DFT results

r2SCAN predicts that Li3NaH8N4 (C2) (at 1.5 GPa) has a softest optical mode frequency at q = 0 (negative if unstable) of 34.26 cm^-1.
SevenNet-0 (machine-learned potential) predicts that fluorite-type cobalt disilicide (-1% isotropic strain within the (001) plane) has a softest optical mode frequency at q = 0 (negative if unstable) of 210.7 cm^-1.
LDA gives GeBiSb3Te7 (P3m1) a softest optical mode frequency at q = 0 (negative if unstable) of 19.96 cm^-1.
GFN1-xTB (tight binding) gives GeSi5C6 (P3m1) (-4.5% isotropic strain within the (0001) plane) a softest optical mode frequency at q = 0 (negative if unstable) of 103.6 cm^-1.
MACE-MPA-0 (machine-learned potential) predicts that Cd2PI (P3m1) ([11-20] axis strained uniaxially by +2%) has a softest optical mode frequency at q = 0 (negative if unstable) of 31.36 cm^-1.
SevenNet-l3i5 (machine-learned potential) predicts that Pb2SnZrO6 (P4/mmm) has a softest optical mode frequency at q = 0 (negative if unstable) of -154.1 cm^-1.
rev-vdW-DF2 gives brucite MgH2O2 (P-3m1) (sheared by +4.5% between the [0001] and [1-100] axes) (remark: doubtful) a softest optical mode frequency at q = 0 (negative if unstable) of 209.5 cm^-1.
Stillinger-Weber (force field) gives ZnHgS2 (P6_3mc) a softest optical mode frequency at q = 0 (negative if unstable) of 38.84 cm^-1.
PET-MAD-S 1.6 (machine-learned potential) predicts that NbWHfN3 (Imm2) has a softest optical mode frequency at q = 0 (negative if unstable) of -94.98 cm^-1.
MACE-MPA-0 (machine-learned potential) predicts that SrSc2HfO6 (Pmc21) has a softest optical mode frequency at q = 0 (negative if unstable) of 87.88 cm^-1.
PET-OMAD-S (machine-learned potential) predicts that Cu2SeTe (P-6m2) (+1.6% [0001] uniaxial strain, lateral dimensions fixed) has a softest optical mode frequency at q = 0 (negative if unstable) of 90.27 cm^-1.
SevenNet-0 (machine-learned potential) gives NiCoPtFe (Pmmm) a softest optical mode frequency at q = 0 (negative if unstable) of 61.70 cm^-1.
PBEsol gives BTiN2Cl (I-4m2) a softest optical mode frequency at q = 0 (negative if unstable) of 168.0 cm^-1, a direction-averaged optical dielectric constant of 10.32 and a n∞ (orientational average) of 3.213.
Measurements on unstrained CaF2 (Fm-3m) find an electronic permittivity of 2.05. Measurements on unstrained CaF2 (fluorite, Fm-3m) find a refractive index of 1.434 (visible light). PBEsol gives fluorite calcium difluoride (sheared by +2.25% between the [001] and [110] axes) a softest optical mode frequency at q = 0 (negative if unstable) of 239.4 cm^-1, a direction-averaged optical dielectric constant of 2.316 and a n∞ (orientational average) of 1.522.
PBEsol gives WAl6O12 (R-3) a softest optical mode frequency at q = 0 (negative if unstable) of 189.5 cm^-1, a direction-averaged optical dielectric constant of 4.305, a n∞ (orientational average) of 2.075 and a double refraction (ne − no) of -0.040.
PBE+D3 predicts that Sb2Se2Te (R-3m) ((0001)-plane biaxial strain: +3%, cell clamped out of plane) has a softest optical mode frequency at q = 0 (negative if unstable) of 40.92 cm^-1.
r²SCAN+D4 predicts that K2IBr (P4/mmm) has a softest optical mode frequency at q = 0 (negative if unstable) of 46.14 cm^-1.
revPBE predicts that YAlO3 (P3m1) (remark: doubtful: it relaxed to a cell whose proportions differ from the given one's by over 8%) has a softest optical mode frequency at q = 0 (negative if unstable) of 117.5 cm^-1.
PBEsol predicts that CoZn (P-6m2) (+2.25% biaxial strain in the (0001) plane, other dimensions held) has a softest optical mode frequency at q = 0 (negative if unstable) of 131.1 cm^-1.
GFN1-xTB (tight binding) gives MoWZr2S8 (P3m1) (remark: doubtful: it relaxed to a cell whose proportions differ from the given one's by over 8%) a softest optical mode frequency at q = 0 (negative if unstable) of 15.42 cm^-1.
In the lab, unstrained BaO2 (I4/mmm) shows a refractive index of 1.775 (at 589 nm, middle principal value). PBE gives tetragonal barium dioxide (I4/mmm) (sheared by +5.4% between the [001] and [100] axes) a softest optical mode frequency at q = 0 (negative if unstable) of 129.5 cm^-1, a direction-averaged optical dielectric constant of 3.546 and a n∞ (orientational average) of 1.883.
EAM (force field) gives Fe2CoPd (P4/mmm) (-4.5% biaxial strain in the (001) plane, other dimensions held) a softest optical mode frequency at q = 0 (negative if unstable) of 149.4 cm^-1.
PBE+D3(BJ) predicts that Al2NP (Pmn2_1) has a softest optical mode frequency at q = 0 (negative if unstable) of 93.93 cm^-1.
PBEsol gives VTaN (P4/nmm) a softest optical mode frequency at q = 0 (negative if unstable) of 109.5 cm^-1.
PET-OMat-S (machine-learned potential) gives gray elemental selenium a softest optical mode frequency at q = 0 (negative if unstable) of 83.53 cm^-1.
PET-OMAD-S (machine-learned potential) gives LiAgSe (P4/mmm) a softest optical mode frequency at q = 0 (negative if unstable) of -73.86 cm^-1.
MACE-MPA-0 (machine-learned potential) gives NaNbSe2 (P63/mmc) (-2.4% biaxial strain in the (0001) plane) a softest optical mode frequency at q = 0 (negative if unstable) of 36.26 cm^-1.
PBEsol predicts that LiGa3 (Pm-3m) has a softest optical mode frequency at q = 0 (negative if unstable) of 97.20 cm^-1.
LDA gives nickel monosilicide (Pmmn) (-2.25% [100] uniaxial strain, lateral dimensions fixed) a softest optical mode frequency at q = 0 (negative if unstable) of 184.9 cm^-1.
LDA gives B20 RuGe (P2_13) a softest optical mode frequency at q = 0 (negative if unstable) of 119.0 cm^-1.
PBEsol gives Sb2GaP3 (Imm2) a softest optical mode frequency at q = 0 (negative if unstable) of 66.49 cm^-1.
r2SCAN predicts that VThB4 (Cmmm) has a softest optical mode frequency at q = 0 (negative if unstable) of 135.1 cm^-1.